Simulation summary

BaCuSb2 in P4/nmm
functional: r2SCAN+rVV10
reflectance (λ = 450 nm): 32 %
reflectance (λ = 550 nm): 27 %
reflectance (λ = 633 nm): 50 %
reflectance (λ = 650 nm): 54 %